First-principles data

When the splitting of TeBr(NH<sub>2</sub>)⁺ in vacuum into neutral TeBr and the NH<sub>2</sub> cation is calculated with ωB97M-V//ωB97X-D3(BJ) (remark: not checked against measurements), the dissociation energy at 0 K is 5.12 eV.
When the gas-phase dissociation AlI3⁻ → AlI2⁻ + I is calculated with ωB97M-V//ωB97X-D3(BJ) (remark: not checked against measurements), the dissociation energy at 0 K is 2.25 eV.
We ran ωB97M-V//ωB97X-D3(BJ) on the gas-phase dissociation Co(EtCp)H⁺ (rearranged) → CoH + EtCp⁺ (remark: not checked against measurements; a ground state's spin is unsure) and found that its dissociation energy at 0 K is 3.85 eV.
When the gas-phase dissociation ZnMe(CH2Ph)⁺ → ZnMe + CH2Ph⁺ is calculated with ωB97M-V//ωB97X-D3(BJ) (remark: not checked against measurements), the dissociation energy at 0 K is 2.20 eV.
We ran ωB97M-V//ωB97X-D3(BJ) on the gas-phase dissociation Fe(CO)3(SMe2)⁺ → Fe(CO)2(SMe2) + CO⁺ (remark: not checked against measurements; a ground state's spin is unsure) and found that its dissociation energy at 0 K is 9.30 eV.
When the gas-phase dissociation Rh(dmae)⁻ → Rh⁻ + dmae (dmae: 2-dimethylaminoethoxo) is calculated with ωB97M-V//ωB97X-D3(BJ) (remark: not checked against measurements; a ground state's spin is unsure; an atom's spin-orbit lowering may be too small), the dissociation energy at 0 K is 2.73 eV.
We ran ωB97M-V//ωB97X-D3(BJ) on the gas-phase dissociation TiCl(OMe)3⁺ → Ti(OMe)3⁺ + Cl (remark: not checked against measurements) and found that its dissociation energy at 0 K is 1.55 eV.
We ran ωB97M-V//ωB97X-D3(BJ) on Si(CF<sub>3</sub>)⁻ formation by gas-phase elimination of atomic H from SiH(CF<sub>3</sub>)⁻ (remark: not checked against measurements) and found that its dissociation energy at 0 K is 3.19 eV.